DFT results

HSE06 hybrid DFT gives Ge_Al (next to 4 Rh and 4 Ru) in orthorhombic Ru2Rh3CoAl6 (Fmmm) (1 in 12) (remark: doubtful) a density of states within about 0.4 eV of the Fermi energy of 0.168 states/eV per atom.